Within PBE+U, As3Eu2Pt6 [I4_1/amd] is found to have a total magnetic moment per atom of 1.3 μB per atom.

Mn3PtNi2Sb3 [P3m1] was studied in PBEsol, where its volume per atom equals 17 Å^3/atom.

Within PBE, LuO6SeTi [P312] (pressure: 12 GPa) is found to have a volume per atom of 11 Å^3/atom.

Within MS2, Ge2O8SiSn [P-1] ((001)-plane biaxial strain: +0.5%) is found to have a hole effective mass m_h* harmonically averaged over directions of 1.382 mₑ, an E_strain of 0.618 meV/atom and an average in-plane normal stress (+ tensile, − compressive) of 2.070 GPa.

h-BN [P6_3/mmc] was studied in PBE0@PBE, where its calculated electronic band gap equals 5.5 eV. When it is measured, the band gap is 5.9 eV (h-BN, approximate).

Within r2SCAN, AlIn3N6Y2 [Cm] is found to have a volume per atom of 13 Å^3/atom.

CdMnSe2 [Pm] was studied in PET-OMat-S (machine-learned potential), where its volume per atom equals 28 Å^3/atom.

S6SnTa3 [P6_3/mcm] ((0001)-plane biaxial strain: -1%) was studied in CHGNet 0.3.0 (machine-learned potential), where its E_strain equals 1.736 meV/atom and its average in-plane normal stress (+ tensile, − compressive) equals -1.420 GPa.

Within PBEsol, ZrNb2MoN4 [P2/m] (+0.8% uniaxial strain along [010]) is found to have a calculated electronic band gap of 0.0 eV.

monoclinic Cr3Te4 was studied in PBE, where its E_form equals -0.2 eV per atom.

Nb4Se8V [P6_3/mmc] (pressure: 2 GPa) was studied in PET-OMat-S (machine-learned potential), where its volume per atom equals 20 Å^3/atom.

HgMg2SeTe2 [I-4m2] ((001)-plane biaxial strain: +2.4%) was studied in PBE, where its volume per atom equals 33 Å^3/atom.

Cl9In5 [R-3c] ((0001)-plane biaxial strain: +2.4%) was studied in PBEsol, where its E_strain equals 2.701 meV/atom and its average in-plane normal stress (+ tensile, − compressive) equals 0.734 GPa.

bulk Janus 3R-MoSSe was studied in HSE06@PBE, where its calculated smallest valence-to-conduction band gap at the same k-point equals 2.221 eV.

Within HSE06, Cs2VPbBr6 [Fm-3m] is found to have a total magnetic moment per atom of 0.3 μB per atom.

Within PBEsol, a 2D slab of Mo2S3Se is found to have an E_vac − E_VBM of 5.8 eV.